First-principles data

[HSE06 on r2SCAN geometries] amorphous InGaZnO4 (cooled at 270 K/ps), In atom (bonded to 6 O; 3.48 Å from the defect) at an O vacancy holding one H (charge -1; as H on metal; the missing O was bonded to 1 In, 1 Ga and 2 Zn; nearest metals Ga at 1.9 Å, Zn at 2.4 Å, Zn at 2.5 Å, In at 2.9 Å and Ga at 3.4 Å) (remark: such values missed their lab check, which had only other elements; a learned potential made the glass; it may ionize in a larger cell; metals trap two of the electrons, and in HSE06 such forms are almost never as stable as charge +1; the sign means little, as η is near 1): quadrupole coupling C_Q of ¹¹⁵In = 163 MHz